HSE06 gives Lu incorporated on the Y sublattice (LuY) (12-fold site) in Y4O in Pm-3m, No. 221 (substitution level 1/32) a DOS near EF (about ±0.4 eV) of 1.041 states/eV per atom.
r²SCAN predicts that a neutral Te interstitial in Cu6NbWTe8 in P-4m2 (32-atom cell) has a DOS near EF (about ±0.4 eV) of 0.270 states/eV per atom.
PBEsol predicts that Si incorporated on the C sublattice (SiC) (next to 1 Al) in Al3Y5C4 in P4/mbm, No. 127 (substitution level 1/16) has a DOS near EF (about ±0.4 eV) of 0.361 states/eV per atom.
PBEsol predicts that Zn incorporated on the Pd sublattice (ZnPd) (site 2 of 4) in Pd9Mn2Y in P4/mmm, No. 123 (substitution level 1/18) (remark: not the ground state) has a DOS near EF (about ±0.4 eV) of 0.646 states/eV per atom, a DOS spin polarization near EF of 10.70 %, a net magnetic moment of the simulation cell (spin only) of 16.59 μ_B and a largest single-site spin moment (m_max) of 3.862 μ_B.
PBEsol predicts that Pb incorporated on the Sb sublattice (PbSb) in Sr4SbTe3 in Pm-3m, No. 221 (substitution level 1/4) has a DOS near EF (about ±0.4 eV) of 0.444 states/eV per atom.
PBEsol predicts that Ni3CoV2 in C2, No. 5 has a DOS near EF (about ±0.4 eV) of 1.075 states/eV per atom and a mixing energy relative to VNi2 and VCo2 in the Immm structure of 6.809 meV/atom.
HSEsol gives Zn2Ag3Sc in P6_3/mmc, No. 194 a DOS near EF (about ±0.4 eV) of 0.394 states/eV per atom.
r²SCAN predicts that neutral Zr on the Nb site (ZrNb) (site 2 of 2) in Nb2ZrN3 in R32, No. 155 (48-atom supercell) has a DOS near EF (about ±0.4 eV) of 0.329 states/eV per atom.
r2SCAN+SOC gives neutral Nb on the Ti site (NbTi) (site 3 of 3) in Ti3NbO8 in Pmm2, No. 25 (24-atom supercell) a DOS near EF (about ±0.4 eV) of 0.510 states/eV per atom.
PBEsol predicts that a neutral S vacancy defect (VS) (next to 6 Y) in ScY4S5 in I4/mmm, No. 139 (50-atom supercell) has a DOS near EF (about ±0.4 eV) of 0.466 states/eV per atom.
HISS predicts that In5CoHf in P4/mmm, No. 123 has a DOS near EF (about ±0.4 eV) of 0.334 states/eV per atom.
MS-PBEl gives InIr4Ti3 in P4/mmm, No. 123 a DOS near EF (about ±0.4 eV) of 0.567 states/eV per atom.
LDA predicts that Cu8FeBe7 in I4/mmm, No. 139 (near pair) has a DOS near EF (about ±0.4 eV) of 0.347 states/eV per atom, a DOS spin polarization near EF of -18.03 %, a net magnetic moment of the simulation cell (spin only) of 4.102 μ_B and a largest single-site spin moment (m_max) of 2.019 μ_B.
LDA predicts that Li incorporated on the Al sublattice (LiAl) in AlTi2N in P6_3/mmc, No. 194 (substitution level 1/8) has a DOS near EF (about ±0.4 eV) of 0.517 states/eV per atom.
r²SCAN gives S substituting for N in La3AlN in R-3m (1 in 7) a DOS near EF (about ±0.4 eV) of 0.516 states/eV per atom.
LAK gives GaNb4C3 in P6_3/mmc, No. 194 a DOS near EF (about ±0.4 eV) of 0.314 states/eV per atom.
HSE06 predicts that a neutral Al vacancy in La2Rh4AlGe3 in P-4m2 (40-atom cell) has a DOS near EF (about ±0.4 eV) of 0.487 states/eV per atom.
r²SCAN gives Sn incorporated on the Bi sublattice (SnBi) in PdBi2 in Pa-3, No. 205 (substitution level 1/16) a DOS near EF (about ±0.4 eV) of 0.460 states/eV per atom.
LDA gives Se incorporated on the O sublattice (SeO) in Zr3O in P6_322, No. 182 (substitution level 1/6) a DOS near EF (about ±0.4 eV) of 0.736 states/eV per atom.
optB88-vdW predicts that NiCo17P9 in Cm, No. 8 has a DOS near EF (about ±0.4 eV) of 0.937 states/eV per atom, a DOS spin polarization near EF of -43.99 % and a largest single-site spin moment (m_max) of 0.883 μ_B.
HSE06 gives Zn incorporated on the Ga sublattice (ZnGa) in GaSc3CN in P-3m1, No. 164 (substitution level 1/6) a DOS near EF (about ±0.4 eV) of 0.402 states/eV per atom.
optPBE-vdW predicts that GaRu4Nb3 in R-3m, No. 166 has a DOS near EF (about ±0.4 eV) of 0.898 states/eV per atom.
HSE06 gives Al2CuHf in P4/mmm, No. 123 a DOS near EF (about ±0.4 eV) of 0.279 states/eV per atom.
r2SCAN+D3(BJ) predicts that neutral S on the Mo site (SMo) in MoNbS2Se2 in P-6m2, No. 187 (24-atom supercell) has a DOS near EF (about ±0.4 eV) of 0.506 states/eV per atom.